compound; space group; method; result
PtOsO4 (platinum osmium oxide); Cmmm, #65; DFT (r2SCAN); E_f -0.85 eV atom⁻¹
KInTe2 (potassium indium telluride); I4/mcm, #140; an optimally tuned hybrid (PBE-based, with a spin-orbit correction); computed direct–fundamental bandgap difference (optimally tuned hybrid functional) 0.41 eV